InGaZnO4 in the amorphous state, O atom (bonded to 2 Ga and 1 Zn; 2.61 Å from the defect) at interstitial H (charge -1; as H on metal; nearest metals Zn at 1.7 Å, Zn at 1.7 Å, Ga at 2.8 Å, Zn at 3.4 Å and Ga at 3.5 Å) by LAK on r2SCAN geometries (remark: such values missed their lab check; a learned potential made the glass; usually not the lowest form at this charge; includes a lasting rearrangement of the glass) → quadrupole coupling C_Q of ¹⁷O 4.01 MHz
a free-standing (110) film of 5 cation layers cut from polar orthorhombic (Pca21) ZrO2, polar axis c, bare by r2SCAN+rVV10 (remark: not checked against measurements; the k-mesh can miss a band edge) → ionisation energy (face with the higher vacuum level) 5.50 eV, ionisation energy (face with the lower vacuum level) 5.38 eV, electron affinity (face with the higher vacuum level) 1.96 eV, electron affinity (face with the lower vacuum level) 1.83 eV, calculated band gap (counting any surface states) 3.54 eV
β-Ga2O3 (C2/m), Er on Ga's site, octahedral Ga site, neutral, 1e20 defects/cm³ by PBEsol (partly with r2SCAN force constants) + T-matrix and Boltzmann transport (remark: the same calculation in r2SCAN missed its lab check) → mean phonon-defect scattering rate (1.5 THz) 12 ns⁻¹, mean phonon-defect scattering rate (2 THz) 120 ns⁻¹, mean phonon-defect scattering rate (3 THz) 97 ns⁻¹, mean phonon-defect scattering rate (4 THz) 55 ns⁻¹, mean phonon-defect scattering rate (6 THz) 49 ns⁻¹
surface-bound SiClN(CH3)2 on silicon-terminated NbSi2(10-12) by rev-vdW-DF2 → net Bader charge on the adsorbate -0.65 e, work function change on adsorption (one adsorbate per 1.53 nm²) -0.39 eV, highest harmonic wavenumber of the adsorbate 3032 cm-1
gas-phase electron-impact dissociative ionization e + VO2 → VO⁺ + O + 2e by r2SCAN-D4//ωB97X-D3(BJ) (remark: not checked against measurements) → thermochemical threshold energy at 0 K 13.41 eV
W(110), with half a layer of O in threefold hollows (2×1), band of the antisymmetric W-O stretch of O bonded to three W (the higher in wavenumber of 2 such; 8 modes per cell), supercell cross-section 1.1 nm² by rev-vdW-DF2 (remark: such values missed their lab check in r2SCAN+rVV10) → harmonic wavenumber (intensity-weighted mean) 429 cm-1
amorphous Ta2O5 with 4.7 OH/nm², reaction [C2H3O2]H* + HfCl4 → [C2H3O2]HfCl3* + HCl at a full inhibitor layer of acetic acid (bound by AcOH + OH* → C2H3O2* + H2O; 3.9 per nm²), simulation cell cross-section 1.27 nm² by ωB97M-V//r2SCAN+rVV10 (remark: not checked against measurements; one patch of a glass that a learned potential made; the slab has a lower form) → reaction energy (from the separated reactants to the adsorbed products) -0.88 eV, reaction energy (from the separated reactants to the separated products) -0.64 eV
GaN (P63mc), wurtzite structure, in shear on (0001) along [1-100], other stresses relaxed by r2SCAN → distance between the Ga-N neighbours that the load stretches most (at 17.5% shear strain) 1.982 Å, distance between the Ga-N neighbours that the load stretches most (at 21% shear strain) 1.997 Å, distance between the Ga-N neighbours that the load stretches most (at 24.5% shear strain) 2.015 Å, distance between the Ga-N neighbours that the load stretches most (at 28% shear strain) 2.034 Å, distance between the Ga-N neighbours that the load stretches most (at 31.5% shear strain) 2.064 Å, distance between the Ga-N neighbours that the load stretches most (at 33.3% shear strain) 2.090 Å
Zr2Al (#140), single-crystalline, (111) top surface, in-plane current with I ⟂ [10-1], specularity parameter p = 0 at all surfaces by r2SCAN + a Boltzmann size-effect model (remark: not checked against measurements; its bulk resistivity comes from a calculation that missed its lab check) → thin-film resistivity at 295 K (5 nm thick) 63.3 μΩ cm, thin-film resistivity at 295 K (10 nm thick) 55.6 μΩ cm, thin-film resistivity at 295 K (20 nm thick) 52.0 μΩ cm
gaseous W(OH)4, name: tetrahydroxotungsten by B2GP-PLYP-D3(BJ)//ωB97X-D3(BJ) → electronic energy of the triplet relative to the singlet 0.42 eV
CCCCC adsorbed on the Ru (0001) facet by rev-vdW-DF2 → shortest bond from adsorbate C to surface Ru 2.07 Å, C-C bond length within the adsorbate 1.37 Å
gas-phase dissociative ionization e⁻ + MoMeCl4 → MoMeCl3⁺ + Cl + 2 e⁻ by CCSD(T)//ωB97X-D3(BJ) (remark: not checked against measurements; some of this molecule's thresholds have a large triples correction) → thermochemical threshold energy at 0 K 10.57 eV
the gas-phase ion-pair formation e⁻ + SMe → CH3⁺ + S⁻ + e⁻, parent molecule: methanethiyl radical by ωB97M-V//ωB97X-D3(BJ) (remark: not checked against measurements) → thermochemical threshold energy at 0 K 10.79 eV
α-Al2O3, interstitial hydrogen by HSE06 (remark: the host's gap may be too narrow) → transition level above valence band (+1/-1) 5.47 eV, transition level below conduction band (+1/-1) 2.64 eV
wurtzite AlN with Ge on 18.8% of the cation sites and compensating vacancies on 6.25% of the cation sites, stress-free, one quasi-random Al36Ge9N48 cell, single domain by LDA (remark: the same calculation in r2SCAN+rVV10 missed its lab check) → piezoelectric constant d33 6.7 pm/V, piezoelectric constant d31 -2.9 pm/V, piezoelectric constant d15 -3.5 pm/V, piezoelectric constant d33,f of a clamped film (along c) 4.99 pm/V
O vacancy near the SiO2/4H-SiC(11-20) interface, 0.0 Å into the amorphous SiO2 from interface 1, total charge 0, reaction: Si-Si + H2 → Si-H + H-Si by HSE06 (remark: one path at one site in one model; may include a change elsewhere in the stack; the reactants have a lower arrangement; not checked against measurements) → forward barrier 1.84 eV, reaction energy (final less initial state) -0.02 eV
trisilylamine adsorbed on α-cristobalite SiO2(101) with 4.9 single silanols per nm², molecularly adsorbed at 0.61 per nm² by rev-vdW-DF2//r2SCAN+rVV10 (remark: the same calculation in r2SCAN+rVV10 missed its lab check) → adsorption energy (negative if bound) -0.44 eV
bare wurtzite ZnO(10-10), etch step *Zn + *OH + HF(g) → *Zn-F + H2O(g) (HF turning OH into H2O; once the site has reacted with 1 HF), 1.34 nm² cell by r2SCAN+rVV10 → highest occupied level of the slab (before the step, relative to vacuum) -6.16 eV, lowest unoccupied level of the slab (before the step, relative to vacuum) -4.91 eV, highest occupied level of the slab (after the step, with any gaseous product gone, relative to vacuum) -6.17 eV, lowest unoccupied level of the slab (after the step, with any gaseous product gone, relative to vacuum) -4.92 eV
diamond cubic Si, interstitial carbon by DD-RSH-CAM (remark: a lower state may be missing; this method missed its lab check) → highest stable charge 1 e
porous OSG (SiCOH) network of composition Si27C18O45H54 with three Si atoms for every two methyl groups, reaction Si-O + H2 → Si-H + H-O of one molecule with one Si-O bond, for one 1.62 Å Si–O bond selected for low transition-state energy, attacked Si coordinated by 3 O and 1 C, leaving O by 2 Si, Si–O–Si angle 136° by PBE0-D3(BJ) on r2SCAN+rVV10 geometries (remark: not checked against measurements; the glass is a bond-switching model) → energy of the molecule beside the bond before it reacts (relative to the free gas and the empty glass) -0.12 eV
O2 on S's site in free-standing monolayer 1T-HfS2 by dielectric-dependent range-separated hybrid r2SCAN (remark: such values missed their lab check) → transition level above valence band (0/-2) 1.90 eV, transition level below conduction band (0/-2) 1.16 eV, transition level relative to the vacuum level (0/-2) -5.60 eV
bixbyite In2O3 (#206), sulfur-for-oxygen substitution, growth conditions Δμ_S = 0 eV and Δμ_O = 0 eV, measured from the elemental solids or gases by r2SCAN with HSE06 band edges (remark: an unsure finite-size correction; not checked against measurements) → formation energy with Fermi level at valence band top (charge +6) -3.36 eV, formation energy with Fermi level at valence band top (charge +5) -2.34 eV, formation energy with Fermi level at valence band top (charge +4) -1.86 eV, formation energy with Fermi level at valence band top (charge +3) 0.18 eV
non-crystalline In–Ga–Zn oxide with [In]:[Ga]:[Zn] = 1:2:1, H atom (of a hydroxyl; nearest O at 0.967 and 2.31 Å; its O has In at 2.12 Å (which has 6 O), In at 2.31 Å (6 O)) at interstitial H (charge +1; as a hydroxyl; nearest metals In at 2.7 Å, Ga at 2.9 Å, In at 2.9 Å, Ga at 3.2 Å and Ga at 3.3 Å) by LAK on r2SCAN geometries (remark: such values missed their lab check, which had only other elements; a learned potential made the glass; includes a lasting rearrangement of the glass) → quadrupole coupling C_Q of ²H 0.300 MHz, field-gradient asymmetry η 0.02
the reaction RhCp(CO)2* → Rh(CO)2* + (Cp)* on Rh(211) by r2SCAN+rVV10//rev-vdW-DF2 (remark: the same calculation in rev-vdW-DF2 missed its lab check; a bond is so stretched that an adsorbate may be little more than its pieces; it probably has a faster way to split; no saddle was found on the path; the slab's lower magnetic state isn't used) → energy of the proposed path's top above the adsorbed reactant 0.36 eV
the reactant complex of the gas-phase reaction Mo(CO)5 + cyclo[NHSiH2NHSiH2] → MoH(cyclo[NSiH2NHSiH2])(CO)5, singlet; second reactant: a molecular model of a silazane ring of two Si; surface modeled: silicon nitride by PW6B95-D3(BJ)//ωB97X-D3(BJ) (remark: not checked against measurements; a structure keeps a stray imaginary mode) → enthalpy at 298 K relative to the separated reactants -105.8 kJ/mol
wurtzite AlN, complex of interstitial hydrogen and interstitial hydrogen, charge -1, spin 1/2, about C3v symmetry, nucleus: Al with 4 N at 1.87 to 1.90 Å, 3.67 Å from the atom with the most spin, mean of 3 alike by HSE06 (remark: this charge is never the stable one; the isotropic part lacks core polarization) → principal ²⁷Al hyperfine value (smallest in size) 2.91 MHz, principal ²⁷Al hyperfine value (middle in size) 3.35 MHz, principal ²⁷Al hyperfine value (largest in size) 4.40 MHz
gas-phase reaction TiCp2Cl2 + HF → TiCp2FCl + HCl by r2SCAN-D4//PBE0-D3(BJ) (remark: not checked against measurements; the barrier from the reactants' complex may be much higher) → activation enthalpy at 298 K (one step, from separated reactants) 39.2 kJ/mol
CH3NH* → CH3N* + H* on the Al-terminated RuAl(100) surface by rev-vdW-DF2 → N-H distance in the transition state (breaking bond) 1.50 Å, magnitude of the transition state's imaginary frequency (rigid slab) 1066 cm-1, net Bader charge on the adsorbate in the transition state -1.38 e, zero-point correction to the forward barrier -0.22 eV
cyclo[CH2CH2CH2CH2CH2]* on Si-terminated CoSi2(111) by rev-vdW-DF2 → longest C-C bond length within the adsorbate 1.55 Å
gaseous SnCl4(NH3) by PBE0-D3(BJ) → Sn-Cl distance (centre to ligand) 2.331 Å, Sn-N distance (centre to ligand) 2.340 Å, intrinsic atomic orbital charge on the central Sn 1.31 e, Bader charge on the central Sn 2.13 e
amorphous indium-gallium oxide (1:1 In:Ga), O atom (bonded to 1 In and 2 Ga; 3.66 Å from the defect) at interstitial H (charge -1; as a hydroxyl; nearest metals Ga at 2.4 Å, Ga at 2.5 Å, In at 2.7 Å, In at 2.7 Å and Ga at 2.7 Å) by LAK on r2SCAN geometries (remark: such values missed their lab check; a learned potential made the glass; metals trap two of the electrons, and in HSE06 such forms are almost never as stable as charge +1; includes a lasting rearrangement of the glass) → quadrupole coupling C_Q of ¹⁷O 3.83 MHz
layer of N adatoms on the Si-terminated (111) surface of NiSi2, cell cross-section 1.15 nm^2 by RPBE//rev-vdW-DF2 (remark: not checked against measurements; the surface itself rearranges; lies above a mixture of thinner and denser layers in rev-vdW-DF2; may be far too high, as forms that rebuild the surface were set aside) → mean formation energy per adsorbate (3.5 per nm², against N2(g)) 0.51 eV, mean formation energy per adsorbate (7.8 per nm², against N2(g)) 0.24 eV